HfS$_2$, atomically thin sheet by r2SCAN+rVV10 => electron affinity 5.05 eV
ZnCd$_2$STe$_2$ (11-20) surface (space group P3m1), 6.5 Å film by HSE06@PBE => electron affinity 3.51 eV